crystal  space group  system  functional  calculated bandgap [eV]
MgYAu2  P63/mmc  (10-10) surface plane, 8.0-Å-thick slab  HSE06 hybrid DFT  0.00